Relaxed structures from a DFT study of MoO2Br2 adsorbed on Si-terminated Mo3Si(110) precovered with 8.9 Si per nm²

They can include metastable forms and reference structures, such as a clean host or a free molecule. Learned potentials proposed many of the starting structures, and made any amorphous part.

A slab (Br2Mo49O2Si36), relaxed in rev-vdW-DF2 with the first 32 atoms held:
89
Lattice="11.9807 0 0 -3.9936 11.2955 0 0 0 25" pbc="T T F"
Si 5.99 0 6
Si 9.984 1.412 6
Si 1.997 2.824 6
Si 5.99 4.236 6
Si -1.997 5.648 6
Si 1.997 7.06 6
Si 5.99 8.472 6
Si -1.997 9.884 6
Mo 0.499 0.706 6.865
Mo 3.494 0.706 6.865
Mo -0.499 3.53 6.865
Mo 8.486 3.53 6.865
Mo 4.493 6.354 6.865
Mo 7.488 6.354 6.865
Mo 0.499 9.178 6.865
Mo 3.494 9.178 6.865
Mo 7.987 0.706 7.729
Mo 5.99 2.118 7.729
Mo 3.994 3.53 7.729
Mo 1.997 4.942 7.729
Mo 0 6.354 7.729
Mo -1.997 7.766 7.729
Mo 7.987 9.178 7.729
Mo 5.99 10.589 7.729
Mo 1.498 2.118 8.594
Mo 10.483 2.118 8.594
Mo 6.489 4.942 8.594
Mo 9.485 4.942 8.594
Mo 2.496 7.766 8.594
Mo 5.491 7.766 8.594
Mo -1.498 10.589 8.594
Mo 1.498 10.589 8.594
Si 0.006 0.001 9.449
Si 3.997 5.64 9.428
Si 7.987 7.068 9.434
Si 0.004 8.478 9.437
Si 3.983 9.886 9.445
Si 4 1.414 9.453
Si 7.997 2.836 9.454
Si -0.003 4.237 9.453
Mo 9.45 0.661 10.315
Mo 6.511 0.777 10.308
Mo 5.46 3.437 10.333
Mo 2.544 3.569 10.295
Mo 1.459 6.325 10.312
Mo -1.473 6.399 10.312
Mo -2.523 9.144 10.327
Mo 6.525 9.231 10.31
Mo 2.018 0.744 11.131
Mo 7.999 4.959 11.14
Mo 5.986 6.332 11.105
Mo 4.019 7.752 11.107
Mo -0.018 10.621 11.102
Mo 0.019 2.123 11.152
Mo 10 3.549 11.163
Mo 2.002 9.166 11.167
Mo 3.553 5.039 12.04
Mo 7.649 2.183 12.148
Mo 0.371 4.909 12.126
Mo 8.433 7.641 12.118
Mo -0.404 7.9 12.101
Mo 4.399 10.42 12.133
Mo 7.517 10.715 12.145
Mo 4.468 2.088 12.385
Si 6.042 0.069 12.663
Si 10.009 1.401 12.741
Si 2.063 3.026 12.736
Si 5.941 4.167 12.716
Si 6.082 8.54 12.747
Si -1.972 5.724 12.798
Si 1.977 6.933 12.752
Si -2.125 9.745 12.798
Si 0.76 1.027 13.643
Si 7.089 6.146 13.646
Si 3.033 0.344 13.654
Si -0.476 3.144 13.712
Si 8.455 3.999 13.687
Si 4.586 6.668 13.685
Si 3.338 8.817 13.735
Si 0.677 9.422 13.658
Si 8.074 0.716 14.161
Si -0.017 6.337 14.308
Si -2.09 7.7 14.343
Si 6.126 10.77 14.33
O 2.018 9.275 14.786
Mo 5.148 0.125 15.032
Br 4.481 2.586 15.201
O 7.007 0.654 15.414
Br -0.237 10.317 16.742

A slab (Br2Mo49O2Si36), relaxed in rev-vdW-DF2 with the first 32 atoms held:
89
Lattice="11.9807 0 0 -3.9936 11.2955 0 0 0 25" pbc="T T F"
Si 5.99 0 6
Si 9.984 1.412 6
Si 1.997 2.824 6
Si 5.99 4.236 6
Si -1.997 5.648 6
Si 1.997 7.06 6
Si 5.99 8.472 6
Si -1.997 9.884 6
Mo 0.499 0.706 6.865
Mo 3.494 0.706 6.865
Mo -0.499 3.53 6.865
Mo 8.486 3.53 6.865
Mo 4.493 6.354 6.865
Mo 7.488 6.354 6.865
Mo 0.499 9.178 6.865
Mo 3.494 9.178 6.865
Mo 7.987 0.706 7.729
Mo 5.99 2.118 7.729
Mo 3.994 3.53 7.729
Mo 1.997 4.942 7.729
Mo 0 6.354 7.729
Mo -1.997 7.766 7.729
Mo 7.987 9.178 7.729
Mo 5.99 10.589 7.729
Mo 1.498 2.118 8.594
Mo 10.483 2.118 8.594
Mo 6.489 4.942 8.594
Mo 9.485 4.942 8.594
Mo 2.496 7.766 8.594
Mo 5.491 7.766 8.594
Mo -1.498 10.589 8.594
Mo 1.498 10.589 8.594
Si 0.022 0.012 9.445
Si 8.001 2.819 9.449
Si -0.005 4.247 9.439
Si 3.984 5.641 9.44
Si 7.986 7.073 9.438
Si -0.004 8.475 9.43
Si 4 9.883 9.447
Si 3.98 1.401 9.455
Mo 9.469 0.652 10.344
Mo 6.538 0.759 10.325
Mo 5.479 3.458 10.29
Mo 2.515 3.567 10.305
Mo 1.457 6.303 10.315
Mo -1.492 6.404 10.314
Mo -2.542 9.145 10.332
Mo 6.534 9.23 10.297
Mo -0.003 2.142 11.093
Mo 9.981 3.549 11.14
Mo 7.978 4.953 11.121
Mo 5.98 6.32 11.091
Mo 2.014 9.177 11.146
Mo 0.019 10.595 11.136
Mo 2.008 0.734 11.223
Mo 3.992 7.739 11.153
Mo 4.466 2.078 12.085
Mo 0.331 4.889 12.136
Mo 3.523 5.001 12.073
Mo -0.416 7.903 12.063
Mo 4.45 10.41 12.15
Mo 7.574 10.724 12.145
Mo 7.648 2.189 12.168
Mo 8.396 7.657 12.194
Si 5.912 4.166 12.729
Si 6.069 8.495 12.683
Si 6.118 0.137 12.775
Si 10.025 1.439 12.762
Si 2.039 2.957 12.777
Si 9.964 5.69 12.781
Si 1.908 6.908 12.779
Si -2.023 9.821 12.775
Si 0.848 9.445 13.628
Si 3.698 0.311 13.673
Si 0.757 0.994 13.7
Si -0.399 3.087 13.72
Si 8.298 4.113 13.709
Si 4.682 6.579 13.656
Si 3.267 8.763 13.683
Si 7.119 6.289 13.899
Si 5.99 10.688 14.149
Si -1.87 7.729 14.181
Si 8.132 0.888 14.339
Si -0.018 6.26 14.33
Mo 8.587 9.544 14.88
O 1.103 0.218 15.102
O 6.657 9.9 15.409
Br 7.71 7.218 16.14
Br -1.445 9.478 16.554

A slab (Br2Mo49O2Si36), relaxed in rev-vdW-DF2 with the first 32 atoms held:
89
Lattice="11.9807 0 0 -3.9936 11.2955 0 0 0 25" pbc="T T F"
Si 5.99 0 6
Si 9.984 1.412 6
Si 1.997 2.824 6
Si 5.99 4.236 6
Si -1.997 5.648 6
Si 1.997 7.06 6
Si 5.99 8.472 6
Si -1.997 9.884 6
Mo 0.499 0.706 6.865
Mo 3.494 0.706 6.865
Mo -0.499 3.53 6.865
Mo 8.486 3.53 6.865
Mo 4.493 6.354 6.865
Mo 7.488 6.354 6.865
Mo 0.499 9.178 6.865
Mo 3.494 9.178 6.865
Mo 7.987 0.706 7.729
Mo 5.99 2.118 7.729
Mo 3.994 3.53 7.729
Mo 1.997 4.942 7.729
Mo 0 6.354 7.729
Mo -1.997 7.766 7.729
Mo 7.987 9.178 7.729
Mo 5.99 10.589 7.729
Mo 1.498 2.118 8.594
Mo 10.483 2.118 8.594
Mo 6.489 4.942 8.594
Mo 9.485 4.942 8.594
Mo 2.496 7.766 8.594
Mo 5.491 7.766 8.594
Mo -1.498 10.589 8.594
Mo 1.498 10.589 8.594
Si 0.01 0.002 9.445
Si -0.002 4.244 9.441
Si 3.99 5.647 9.43
Si 7.978 7.058 9.445
Si -0.001 8.483 9.446
Si 3.992 1.401 9.459
Si 7.997 2.827 9.453
Si 3.997 9.874 9.451
Mo 9.471 0.642 10.317
Mo 6.54 0.751 10.317
Mo 5.48 3.465 10.291
Mo 2.523 3.559 10.284
Mo 1.456 6.306 10.316
Mo -1.481 6.402 10.318
Mo -2.554 9.136 10.301
Mo 6.553 9.235 10.321
Mo -0.025 2.127 11.117
Mo 9.972 3.541 11.135
Mo 5.972 6.324 11.112
Mo 3.984 7.749 11.136
Mo 1.979 0.727 11.17
Mo 7.978 4.956 11.157
Mo 1.998 9.175 11.175
Mo 0.01 10.616 11.16
Mo 3.52 5.014 12.039
Mo 4.472 2.021 12.105
Mo 7.634 2.181 12.144
Mo 0.349 4.87 12.14
Mo -0.4 7.886 12.104
Mo 8.434 7.659 12.219
Mo 4.488 10.408 12.151
Mo 7.617 10.731 12.254
Si 2.09 2.99 12.739
Si 5.883 4.108 12.741
Si 6.068 8.485 12.686
Si -2.005 9.763 12.653
Si 6.148 0.118 12.768
Si 9.97 1.417 12.75
Si -1.991 5.664 12.768
Si 1.922 6.888 12.79
Si 4.636 6.583 13.631
Si 3.657 0.356 13.744
Si 0.923 1.125 13.716
Si -0.467 3.081 13.721
Si 8.458 3.987 13.697
Si 7.099 6.107 13.664
Si 3.211 8.796 13.672
Si 0.767 9.522 13.667
Si -1.94 7.721 14.222
Si -0.072 6.211 14.312
Si 5.96 10.689 14.256
Si 8.057 0.822 14.362
O 2.177 0.337 14.668
Mo -3.502 10.06 14.699
O -2.312 8.613 15.539
Br 6.334 8.799 15.854
Br -0.014 0.354 16.628

A slab (Br2Mo49O2Si36), relaxed in rev-vdW-DF2 with the first 32 atoms held:
89
Lattice="11.9807 0 0 -3.9936 11.2955 0 0 0 25" pbc="T T F"
Si 5.99 0 6
Si 9.984 1.412 6
Si 1.997 2.824 6
Si 5.99 4.236 6
Si -1.997 5.648 6
Si 1.997 7.06 6
Si 5.99 8.472 6
Si -1.997 9.884 6
Mo 0.499 0.706 6.865
Mo 3.494 0.706 6.865
Mo -0.499 3.53 6.865
Mo 8.486 3.53 6.865
Mo 4.493 6.354 6.865
Mo 7.488 6.354 6.865
Mo 0.499 9.178 6.865
Mo 3.494 9.178 6.865
Mo 7.987 0.706 7.729
Mo 5.99 2.118 7.729
Mo 3.994 3.53 7.729
Mo 1.997 4.942 7.729
Mo 0 6.354 7.729
Mo -1.997 7.766 7.729
Mo 7.987 9.178 7.729
Mo 5.99 10.589 7.729
Mo 1.498 2.118 8.594
Mo 10.483 2.118 8.594
Mo 6.489 4.942 8.594
Mo 9.485 4.942 8.594
Mo 2.496 7.766 8.594
Mo 5.491 7.766 8.594
Mo -1.498 10.589 8.594
Mo 1.498 10.589 8.594
Si 3.986 1.395 9.445
Si 7.988 7.065 9.443
Si -0.005 8.472 9.439
Si 3.999 9.876 9.42
Si -3.984 11.289 9.434
Si 7.99 2.811 9.454
Si -0.002 4.239 9.453
Si 3.977 5.658 9.454
Mo 6.513 0.746 10.326
Mo 9.472 0.658 10.313
Mo 5.475 3.489 10.269
Mo 2.514 3.571 10.302
Mo 1.431 6.296 10.331
Mo -1.477 6.396 10.327
Mo -2.526 9.138 10.336
Mo 6.551 9.21 10.322
Mo 1.981 0.718 11.139
Mo -0.012 2.124 11.109
Mo 9.976 3.525 11.136
Mo 7.98 4.952 11.132
Mo 5.977 6.337 11.137
Mo 2.003 9.169 11.112
Mo -0.005 10.572 11.146
Mo 3.998 7.756 11.155
Mo 4.5 2.043 12.022
Mo 4.404 10.46 12.034
Mo 7.611 2.176 12.129
Mo 3.521 4.995 12.068
Mo -0.414 7.906 12.113
Mo 7.517 10.761 12.127
Mo 0.344 4.846 12.209
Mo 8.466 7.665 12.188
Si 5.901 4.109 12.736
Si 6.037 0.077 12.797
Si 9.934 1.379 12.785
Si 2.087 2.892 12.752
Si 9.96 5.63 12.764
Si 1.916 6.908 12.756
Si 6.111 8.592 12.776
Si -2.054 9.893 12.808
Si 3.232 0.702 13.551
Si 3.317 8.794 13.642
Si -0.315 2.863 13.739
Si 8.34 4.002 13.707
Si 7.076 6.17 13.654
Si 4.634 6.621 13.655
Si 0.927 9.297 13.718
Si 0.753 0.677 13.974
Si -2.021 7.717 14.21
Si 7.967 0.643 14.285
Si -0.192 6.186 14.343
Si 6.01 10.565 14.253
O 0.231 9.734 15.143
Mo -1.552 10.559 15.358
O -2.211 8.714 15.513
Br 0.228 0.008 16.518
Br 3.559 1.227 16.487
